First-principles data

r²SCAN run on tetragonal ordered LiBeP₀.₅Sb₀.₅ (#99) finished: conduction-band effective mass = 0.32 m0
r2SCAN+D3(BJ)-ATM run on NaAgLiRhH6 (P3m1) finished: conduction-band effective mass = 0.53 m0
mTASK run on tetragonal ordered BeCd₀.₅Zn₀.₅Te₂ (#82) finished: conduction-band effective mass = 0.36 m0
GGA-PBEsol run on monoclinic Rb₂SnHg₂Te₄ (#12) (remark: doubtful: the gap is so narrow that the bands may be inverted) finished: conduction-band effective mass = 0.21 m0
LDA (VWN) run on tetragonal Sr₂ScSbO₆ (#87) finished: conduction-band effective mass = 0.60 m0
GGA-PBEsol run on orthorhombic KLi₂F₃ (#71) finished: conduction-band effective mass = 0.64 m0
HSE06 run on triclinic ordered Cs₀.₇₅Rb₀.₂₅HSe (#1) finished: conduction-band effective mass = 0.36 m0
r²SCAN run on tetragonal GdOH (#129) finished: conduction-band effective mass = 0.40 m0
LDA run on CsRb4I5 (Immm) finished: conduction-band effective mass = 0.31 m0
r²SCAN run on Ca3SbBr3 (Pm-3m) finished: conduction-band effective mass = 0.42 m0
GGA-PBEsol run on tetragonal scandium tantalate (ScTaO₄) (#119) finished: conduction-band effective mass = 0.47 m0
rSCAN run on rhombohedral SrNiH₆ (#166) finished: conduction-band effective mass = 0.44 m0
EV93 run on trigonal HfTi₂GeC₄ (#156) finished: conduction-band effective mass = 0.56 m0
r2SCAN+rVV10 run on CrGe2 (P6222) (remark: doubtful) finished: conduction-band effective mass = 2.24 m0
TASK run on triclinic BiSb₃P₄Te₄ (#1) (remark: doubtful) finished: conduction-band effective mass = 0.22 m0
HSE06 run on tetragonal ordered In₀.₄Ga₀.₄Al₀.₂P (#119) (remark: doubtful) finished: conduction-band effective mass = 0.20 m0
BEEF-vdW run on AgSbS2 (Pnma) finished: conduction-band effective mass = 0.38 m0
MS-B86bl run on monoclinic CaPbCdO₂ICl (#8) finished: conduction-band effective mass = 1.04 m0
GGA-PBEsol run on rhombohedral ordered Mg₀.₂Zn₀.₈Se (#160) finished: conduction-band effective mass = 0.11 m0
LAK run on tetragonal ordered MgS₀.₂Te₀.₈ (#119) finished: conduction-band effective mass = 0.27 m0
vdW-DF3-opt1 run on YScIn2N4 (P4mm) finished: conduction-band effective mass = 0.30 m0
r²SCAN run on rhombohedral Na₂SrPbI₆ (#146) finished: conduction-band effective mass = 1.34 m0
GGA-PBEsol run on CsNa2SbSe2S2 (Fmm2) finished: conduction-band effective mass = 0.84 m0
LDA run on monoclinic CdSnGeO₅ (#15) finished: conduction-band effective mass = 0.24 m0